{"compound": "Si–Si bond oxidation in SiH(SiH3)F-SiH3 (Si cluster model) by aqueous HO2⁻", "system": "stepwise oxidation mechanism, 3 additional explicit waters, etchant concentration 1 mol/L", "method": "ωB97M-V/SMD//B3LYP-D4", "remark": "this method missed its lab check", "electronic complexation energy (reactant complex minus separated reactants) [kJ/mol]": -37.1, "first-intermediate (adduct) electronic energy relative to the free reactants [kJ/mol]": -50.6, "electronic energy of the second transition state relative to the separated reactants (Si-O forms and Si-O breaks) [kJ/mol]": -47.6, "electronic energy of the second intermediate relative to the separated reactants (with the bond whole) [kJ/mol]": -63.0, "electronic energy of the third transition state relative to the separated reactants (Si-O forms and Si-O breaks) [kJ/mol]": -44.4, "ΔE(IM3, adduct) relative to separated reactants [kJ/mol]": -95.1}
{"compound": "aqueous acid attack by H3O⁺ on cluster-modeled low-k organosilicate (SiF3-CH3) with hydrolytic Si-C bond rupture", "system": "no further explicit waters, etchant at 1 mol/L, direct path with no adduct", "method": "ωB97M-V/SMD//B3LYP-D4", "remark": "this method missed its lab check; with so few waters the separated reactants lie too high, so the etchant seems too reactive", "electronic complexation energy (reactant complex minus separated reactants) [kJ/mol]": -8.3, "electronic energy of the transition state relative to the separated reactants (Si-O forms, Si-C breaks and H transfer) [kJ/mol]": 160.7, "ΔE_elec of the product complex vs. separated reactants [kJ/mol]": 13.4}
{"compound": "aqueous cleavage of the Si-O bond of Si(OH)2-O in the ring Si(OH)2O(SiH2O)4 (a cluster model of SiO2) by HF with H3O⁺", "system": "extra explicit H2O: 3, etchant: 1 mol/L, preassociated, mechanism: associative", "method": "ωB97M-V/SMD//B3LYP-D4", "remark": "this method missed its lab check", "electronic complexation energy (reactant complex minus separated reactants) [kJ/mol]": -46.1, "TS1 electronic energy relative to infinitely separated reactants (Si-F bond forming, H transferring) [kJ/mol]": -19.6, "first-intermediate (adduct) electronic energy relative to the free reactants [kJ/mol]": -39.0, "electronic energy of TS2 (H transfer) relative to the separated reactants [kJ/mol]": -26.2, "electronic energy of the adduct intermediate IM2 with respect to the separated reactants [kJ/mol]": -58.8, "electronic energy of TS3 (2 H transfers) relative to the separated reactants [kJ/mol]": -28.6}
{"compound": "Si–O bond cleavage in Si(OSiH3)3-OH (a cluster model of SiO2) by H2PO4⁻ in aqueous solution", "system": "3 additional explicit water molecules, 1 M etchant, associative mechanism", "method": "ωB97M-V/SMD//B3LYP-D4", "remark": "this method missed its lab check", "electronic complexation energy (reactant complex minus separated reactants) [kJ/mol]": -50.8, "electronic energy of the first saddle point (Si–O bond formation) measured from the separated reactants [kJ/mol]": -29.8, "electronic energy ΔE of the addition intermediate referenced to the free reactants [kJ/mol]": -45.5, "electronic energy ΔEel of the second TS (H transfer with rupture of the Si–O bond) referenced to the infinitely separated reactants [kJ/mol]": -11.6, "ΔE_elec of the product complex vs. separated reactants [kJ/mol]": -51.3}
{"compound": "Ga–As oxidation reaction between HO2⁻ and the Ga(OH)2(H2O)–AsH2 molecular cluster model of GaAs in aqueous solution", "system": "stepwise oxidation mechanism, 3 additional explicit waters, etchant concentration 1 mol/L", "method": "ωB97M-V/SMD//B3LYP-D4", "remark": "this method missed its lab check; includes the metal's uptake of water; the metal may hold too few waters", "electronic complexation energy (reactant complex minus separated reactants) [kJ/mol]": -118.8, "electronic energy of the first intermediate relative to the separated reactants (with the bond whole and no new group other than water on the metal after the oxidant has split) [kJ/mol]": -369.0, "Eel(TS2, Ga–O forming) − Eel(separated reactants) [kJ/mol]": -341.1, "electronic energy of the second intermediate relative to the separated reactants (with the bond whole and a new group other than water on the metal after the oxidant has split) [kJ/mol]": -345.7, "electronic energy of the third transition state relative to the separated reactants (Ga-As breaks and 2 H transfers) [kJ/mol]": -323.7, "ΔE_elec of the product complex vs. separated reactants [kJ/mol]": -432.8}
{"compound": "Sn-O bond-breaking step in wet etching of a tin-oxo resist by aqueous H2SO4 (cluster model Sn(CH3)(OH)2-OSn(OH)2CH3)", "system": "pathway with the new ligand coordinating to the metal first, 3 additional explicit waters, preformed etchant complex at 1 mol/L", "method": "ωB97M-V/SMD//B3LYP-D4", "remark": "this method missed its lab check; includes the metal's uptake of water; the metal may hold too few waters; forms with a further bridge, which can be much lower, were left out", "electronic complexation energy (reactant complex minus separated reactants) [kJ/mol]": -135.0, "electronic energy of the first saddle point (Sn–O bond formation) measured from the separated reactants [kJ/mol]": -129.0, "electronic energy, with respect to the isolated reactants, of the intermediate with the bond unbroken and a new group other than H2O bound to the metal centre [kJ/mol]": -166.5, "second-step (Sn–O bond scission) transition-state electronic energy relative to the reactants at infinite separation [kJ/mol]": -134.7, "ΔE_elec of the product complex vs. separated reactants [kJ/mol]": -134.2}
{"compound": "HF-facilitated water attack on cluster-modeled SiO2 (Si(OH)3-OSiH3) with Si-O bond rupture in an aqueous medium", "system": "3 additional explicit water molecules, 1 M etchant, associative mechanism", "method": "ωB97M-V/SMD//B3LYP-D4", "remark": "this method missed its lab check", "electronic complexation energy (reactant complex minus separated reactants) [kJ/mol]": -48.5, "electronic energy of the first saddle point (Si–O bond formation) measured from the separated reactants [kJ/mol]": -8.1, "first-intermediate (adduct) electronic energy relative to the free reactants [kJ/mol]": -14.7, "electronic energy of TS2 (H transfer) relative to the separated reactants [kJ/mol]": 11.4, "electronic energy of the adduct intermediate IM2 with respect to the separated reactants [kJ/mol]": 3.7, "electronic energy of TS3 (H transfer) relative to the separated reactants [kJ/mol]": 12.8}
{"compound": "oxidative reaction of CH3C(O)OOH with the Si–Si linkage of the silicon model cluster SiH(SiH3)2–SiH3 in aqueous medium", "system": "one-step oxidation, [etchant] = 1 M, 3 extra explicit H2O", "method": "ωB97M-V/SMD//B3LYP-D4", "remark": "this method missed its lab check", "electronic complexation energy (reactant complex minus separated reactants) [kJ/mol]": -30.7, "electronic energy of the transition state relative to the separated reactants (2 Si-O bonds form, Si-Si breaks, O-O breaks and 2 H transfers) [kJ/mol]": 57.9, "ΔE_elec of the product complex vs. separated reactants [kJ/mol]": -516.9}
{"compound": "oxidative reaction of CH3C(O)OOH with the Si–Si linkage of the silicon model cluster SiF3–Si(SiH3)3 in aqueous medium", "system": "stepwise oxidation mechanism, 3 additional explicit waters, etchant concentration 1 mol/L", "method": "ωB97M-V/SMD//B3LYP-D4", "remark": "this method missed its lab check", "electronic complexation energy (reactant complex minus separated reactants) [kJ/mol]": -34.5, "TS1 electronic energy relative to infinitely separated reactants (Si-O bond forming, H transferring) [kJ/mol]": -21.4, "electronic energy ΔE of the addition intermediate referenced to the free reactants [kJ/mol]": -43.9, "electronic energy of the second transition state relative to the separated reactants (Si-O forms, Si-Si breaks, O-O breaks and H transfer) [kJ/mol]": -15.7, "ΔE_elec of the product complex vs. separated reactants [kJ/mol]": -566.8}
{"compound": "hydrolysis of the Si–H bond of the silicon cluster model Si(SiH3)(OH)2-H in water", "system": "in neat water with 3 additional explicit waters, associative route", "method": "ωB97M-V/SMD//B3LYP-D4", "remark": "this method missed its lab check", "electronic complexation energy (reactant complex minus separated reactants) [kJ/mol]": -40.5, "electronic energy of the first transition state (Si–O bond formation with 2 hydrogen transfers) with respect to the isolated reactants [kJ/mol]": 36.9, "electronic energy ΔE of the addition intermediate referenced to the free reactants [kJ/mol]": 29.8, "electronic energy at the second saddle point (breaking Si···H bond, transfer of H) with the separated reactants taken as zero [kJ/mol]": 51.3, "ΔE_elec of the product complex vs. separated reactants [kJ/mol]": -100.5}
{"compound": "aqueous-phase Si–O bond cleavage by H2O in a Si(CH3)(OH)2-OSiH3 cluster model of low-k organosilicate glass", "system": "in neat water with 3 additional explicit waters, associative route", "method": "ωB97M-V/SMD//B3LYP-D4", "remark": "this method missed its lab check", "electronic complexation energy (reactant complex minus separated reactants) [kJ/mol]": -40.4, "electronic energy of the first transition state (Si–O bond formation with 2 hydrogen transfers) with respect to the isolated reactants [kJ/mol]": 46.9, "electronic energy ΔE of the addition intermediate referenced to the free reactants [kJ/mol]": 42.9, "electronic energy ΔEel of the second TS (H transfer with rupture of the Si–O bond) referenced to the infinitely separated reactants [kJ/mol]": 47.7, "ΔE_elec of the product complex vs. separated reactants [kJ/mol]": -23.1}
{"compound": "attack of aqueous F⁻, accompanied by NH4⁺, on SiO2 (modeled by the Si(OSiH3)3-OH cluster) with rupture of the Si–O bond", "system": "extra explicit H2O: 3, etchant: 1 mol/L, preassociated, mechanism: associative", "method": "ωB97M-V/SMD//B3LYP-D4", "remark": "this method missed its lab check", "electronic complexation energy (reactant complex minus separated reactants) [kJ/mol]": -49.9, "electronic energy of the first saddle point (Si–F bond formation) measured from the separated reactants [kJ/mol]": -35.6, "first-intermediate (adduct) electronic energy relative to the free reactants [kJ/mol]": -56.6, "electronic energy of the adduct intermediate IM2 with respect to the separated reactants [kJ/mol]": -15.6, "electronic energy of TS3 (Si-O bond cleavage) relative to the separated reactants [kJ/mol]": -1.9, "ΔE_elec of the product complex vs. separated reactants [kJ/mol]": -55.8}
{"compound": "Y-O cleavage reaction in the wet etch of Y silicate by aqueous HF2⁻ (model cluster Y(OH)2(H2O)-OSi(OH)3)", "system": "with 3 extra explicit water molecules and 1 M etchant, route where the new group first attaches to the metal", "method": "ωB97M-V/SMD//B3LYP-D4", "remark": "this method missed its lab check; includes the metal's uptake of water; the metal may hold too few waters; forms with a further bridge, which can be much lower, were left out", "electronic complexation energy (reactant complex minus separated reactants) [kJ/mol]": -161.5, "electronic energy of the first saddle point (Y–F bond formation) measured from the separated reactants [kJ/mol]": -158.4, "electronic energy change from the separated reactants to the first intermediate (metal bearing a new group other than water, bond still intact) [kJ/mol]": -182.9, "Eel(TS2, Y–F forming) − Eel(separated reactants) [kJ/mol]": -159.2, "second-intermediate electronic energy (bond not yet cleaved, incoming non-water group coordinated to the metal, zero at infinitely separated reactants) [kJ/mol]": -200.2, "electronic energy of TS3 (2 H transfers) relative to the separated reactants [kJ/mol]": -155.8}
{"compound": "In–As bond cleavage in InCl2(H2O)-AsH2 (a cluster model of InAs) by OH⁻ in aqueous solution", "system": "reactants plus 3 explicit H2O, etchant conc. 1 M, hydrolysis route", "method": "ωB97M-V/SMD//B3LYP-D4", "remark": "this method missed its lab check; includes the metal's uptake of water; the metal may hold too few waters", "electronic complexation energy (reactant complex minus separated reactants) [kJ/mol]": -114.3, "electronic energy of the first transition state relative to the separated reactants (3 H transfers) [kJ/mol]": 9.5, "electronic energy of the intermediate relative to the separated reactants (with the bond whole and no new group other than water on the metal) [kJ/mol]": -55.3, "second-step (In–As bond scission) transition-state electronic energy relative to the reactants at infinite separation [kJ/mol]": -51.4, "ΔE_elec of the product complex vs. separated reactants [kJ/mol]": -60.9}
{"compound": "Si-O bond breaking by HF(aq) plus H3O⁺(aq) in SiO2 modeled as a Si(OSiH3)3-OSiH3 cluster", "system": "extra explicit H2O: 3, etchant: 1 mol/L, preassociated, mechanism: associative", "method": "ωB97M-V/SMD//B3LYP-D4", "remark": "this method missed its lab check", "electronic complexation energy (reactant complex minus separated reactants) [kJ/mol]": -32.0, "electronic energy of the first transition state (Si–F bond formation with 2 hydrogen transfers) with respect to the isolated reactants [kJ/mol]": -7.6, "first-intermediate (adduct) electronic energy relative to the free reactants [kJ/mol]": -25.6, "electronic energy of TS2 (H transfer) relative to the separated reactants [kJ/mol]": -24.7, "electronic energy of the adduct intermediate IM2 with respect to the separated reactants [kJ/mol]": -29.4, "electronic energy of TS3 (Si-O bond cleavage) relative to the separated reactants [kJ/mol]": -27.7}
{"compound": "aqueous cleavage of the Sn-O bond of Sn(OH)3-OSn(OH)2CH3 (a cluster model of a tin-oxo resist) by F⁻", "system": "with 3 extra explicit water molecules and 1 M etchant, route where the new group first attaches to the metal", "method": "ωB97M-V/SMD//B3LYP-D4", "remark": "this method missed its lab check; includes the metal's uptake of water; the metal may hold too few waters; forms with a further bridge, which can be much lower, were left out", "electronic complexation energy (reactant complex minus separated reactants) [kJ/mol]": -115.3, "TS1 electronic energy relative to infinitely separated reactants (Sn-F bond forming, H transferring) [kJ/mol]": -86.1, "electronic energy, with respect to the isolated reactants, of the intermediate with the bond unbroken and a new group other than H2O bound to the metal centre [kJ/mol]": -160.7, "second-step (Sn–O bond scission) transition-state electronic energy relative to the reactants at infinite separation [kJ/mol]": -112.4, "ΔE_elec of the product complex vs. separated reactants [kJ/mol]": -124.4}